When HCOOH adsorbed on bare θ-TaN(0001), ending in Ta (coverage 1.12 per nm², intact) is calculated with r²SCAN+rVV10 (remark: the surface is metastable, as it has a lower form; at best metastable, as a reacted form is lower in r2SCAN+rVV10), the shortest bond from adsorbate O to surface Ta is 2.11 Å, the shortest bond from adsorbate C to surface Ta is 2.18 Å, the largest Δr(C–O) upon adsorption is 0.299 Å, the largest Δr(C–H) upon adsorption is -0.012 Å and the largest Δr(O–H) upon adsorption is 0.002 Å.